Computed values

HfZrO4 (Pc) by DFT-PBEsol → shortest Hf–X distance (X in the first shell) 2.041 Å, maximum distance from Hf to its first-shell neighbors 2.218 Å